DFT-r2SCAN run on Al₂Ag₃Sr (space group P6/mmm), La dopant on a Sr site (La_Sr), 25% La-doped finished: a-axis length = 5.796 Å, unit-cell parameter c = 4.240 Å, average distance from the dopant site to its 18 nearest neighbors = 3.491 Å, ΔV/V (per-atom volumes) = -0.451 %
DFT-PBEsol run on Hg4ZnS5 (space group I-4m2) finished: bulk modulus B = 64 GPa
optB88-vdW run on Nb2Mo6C3N5 (space group P3m1), W substituting for Mo (site 2 of 6), 16.7% W finished: density of states within about 0.4 eV of the Fermi energy = 0.332 states/eV per atom
DFT-PBEsol run on Mo3Si4 (space group I4/mmm), neutral Mo-on-Si antisite (10-fold site), 35-atom cell, Mo-rich finished: ΔEf = 1.9 eV
r²SCAN+D3(BJ) run on sodium zirconium chloride (space group R3̄), freestanding sheet, 2 ML finished: CBM depth below vacuum = 4.3 eV
DFT (LDA) run on Ti2Ni3Cu3 (space group R32) (remark: doubtful: it includes the strain energy of another functional's geometry) finished: E_form = -0.3 eV atom⁻¹
DFT-r2SCAN run on CaScCu2Ge2 (space group P-3m1), Ga substituting for Ge, 25% Ga finished: density of states within about 0.4 eV of the Fermi energy = 0.346 states/eV per atom
vdW-DF3-opt1 run on Pb₂CaTe₃ (space group Immm), (010)-oriented surface, thickness t = 9.6 Å finished: calculated direct band gap = 1.328 eV